Calculated properties

DFT (LDA) run on CsTiTe2 (space group C2/c), (001)-oriented surface, 8.8 Å film finished: highest spin moment of any atom = 1.278 μB
rVV10 run on Ge4SeTe2S (space group Cm) finished: energy relative to the composition-weighted average of Ge4SeTe3 and Ge4SeS3 in their Pm forms = 16.33 meV atom⁻¹
rev-vdW-DF2 run on InCl3 (space group C2/m) finished: G_VRH = 8.53 GPa, E_VRH = 21.80 GPa, VRH Poisson's ratio = 0.278
r²SCAN+rVV10 run on CaPtZnAl2 (space group I4mm), (100) surface, 12.4 Å film finished: vacuum work function = 4.02 eV
DFT (LDA) run on VMoSn3Te10 (space group Cm) finished: density of states within about 0.4 eV of the Fermi energy = 0.636 states/eV per atom
DFT-HSE06 run on Ti2GaN (space group P6_3/mmc), substitutional C on the N site (C(N)), 12.5% C finished: density of states within about 0.4 eV of the Fermi energy = 0.308 states/eV per atom
r²SCAN+D3(BJ) run on 1T-TiSSe (space group P3m1), isolated sheet, 1 layer finished: cleaving energy = 0.41 J/m²
DFT-r2SCAN run on CaNi2SiAs (space group I4mm), neutral As-on-Ni antisite defect (As(Ni)), 25-atom cell, from the pure elements finished: formation energy E_f = 2.07 eV
DFT-r2SCAN run on Zr5C4N (space group Immm), (010) surface, 7.0 Å film finished: density of states within about 0.2 eV of the Fermi energy = 0.199 states/eV per atom
r²SCAN+D4+SOC run on Ag2Cu7 (space group P-31m), neutral vacant Cu site (Va(Cu)) (next to 6 Ag and 6 Cu), 27-atom cell, Ag-rich (remark: doubtful: it includes the strain energy of another functional's geometry) finished: formation energy E_f = 0.82 eV
DFT-r2SCAN run on NbRh, (101) film, about 11 Å thick, with V for the outermost Nb finished: density of states within about 0.2 eV of the Fermi energy = 0.773 states/eV per atom, spin polarization near the Fermi level = 7.54 %, highest spin moment of any atom = 2.040 μB
PET-OMat-S (machine-learned potential) run on AgSn2Bi (space group Cmcm), (001)-oriented surface, 12.8 Å film finished: surface energy = 0.41 J/m²
DFT-PBEsol run on Y5NiPb3 (space group P6_3/mcm), neutral vacant Pb site (Va(Pb)), 36-atom cell finished: density of states within about 0.4 eV of the Fermi energy = 0.820 states/eV per atom
r²SCAN+rVV10 run on Pd2In (space group Pnma), Ni substituting for Pd (site 1 of 2), 1 in 16 finished: density of states within about 0.4 eV of the Fermi energy = 0.398 states/eV per atom
DFT-HSE06 run on Rh8Sn (space group I4/mmm) (remark: doubtful: it includes the strain energy of another functional's geometry) finished: formation energy from the elements = -0.12 eV/atom
DFT (LDA) run on YScAs (space group P4/nmm) (remark: doubtful: it includes the strain energy of another functional's geometry) finished: formation energy from the elements = -1.12 eV/atom
HSE03+SOC run on CuBSTe (space group I2_12_12_1) finished: electron effective mass = 0.37 m_e
HISS run on ZrIrGa2 (space group Cmcm), neutral Ga-on-Ir antisite, 32-atom cell finished: density of states within about 0.4 eV of the Fermi energy = 0.207 states/eV per atom
DFT-r2SCAN run on Ba3SrMg8 (space group P3m1), La substituting for Ba (next to 3 Ba, 12 Mg and 1 Sr), 1 in 9 finished: cell length a = 6.577 Å, lattice parameter c = 10.50 Å, avg. dopant–NN distance (16 neighbors) = 3.814 Å, volumetric strain based on volume per atom = -1.556 %
DFT-PBEsol run on Sn3Ge3Se4Te2 (space group Cm), substitutional Bi on the Te site (Bi(Te)) (next to 4 Ge and 2 Sn), 1 in 6 (remark: doubtful) finished: ΔE_sub = 1.04 eV
DFT-r2SCAN run on Sr2MnS2F2 (space group P-4m2), neutral Sr-on-Mn antisite, 28-atom cell finished: computed maximum gap around the Fermi energy = 2.621 eV, computed HOMO-LUMO gap = 2.621 eV
MS-B86bl run on TiSn2S2SeTe3 (space group P1) (remark: doubtful: it includes the strain energy of another functional's geometry) finished: energy relative to the composition-weighted average of Ti3S2SeTe3 and Sn3S2SeTe3 in their R3 forms = 7.501 meV atom⁻¹
DFT-r2SCAN run on Ag3SbF12 (space group P-1), O substituting for F (site 2 of 6), 1 in 24 finished: cell length a = 5.304 Å, b = 5.735 Å, lattice parameter c = 7.883 Å, avg. dopant–NN distance (2 neighbors) = 1.994 Å, volumetric strain based on volume per atom = -1.190 %
DFT-HSE06 run on Ti2VTa2C5 (space group Cm) finished: volume per atom = 10.2 Å³ per atom
vdW-DF-cx run on BaMg2Si2 (space group I4/mmm), (100)-oriented surface, 9.2 Å film finished: density of states within about 0.2 eV of the Fermi energy = 0.228 states/eV per atom
DFT-HSE06 run on K2PdTe2 (space group Immm), (100)-oriented surface, 12.0 Å film finished: computed VBM–CBM gap = 0.00 eV
DFT-r2SCAN run on BaGe3Se4 (space group Pm) finished: computed VBM–CBM gap = 0.71 eV
DFT-HSE06 run on Mg2PdGa8 (space group P4/mmm), neutral Ga vacancy (site 2 of 3), 33-atom cell finished: density of states within about 0.4 eV of the Fermi energy = 0.305 states/eV per atom
DFT-HSE06 run on Pd2AgSn (space group Fm-3m), (110)-oriented surface, 6.8 Å film (remark: doubtful: it includes the strain energy of another functional's geometry) finished: surface energy = 1.01 J/m²
HISS run on SrCa2Cu9 (space group C2/m), (100)-oriented surface, 8.4 Å film finished: vacuum work function = 3.23 eV
rVV10 run on HfSnS2Te2 (space group P3m1), neutral Te-on-S antisite defect (Te(S)) (next to 3 Hf), 24-atom cell finished: density of states within about 0.4 eV of the Fermi energy = 0.360 states/eV per atom
HISS run on Cs3Ag2Cl3Br2 (space group I4/mmm), (100)-oriented surface, 5.1 Å film finished: conduction band minimum below the vacuum level = 2.03 eV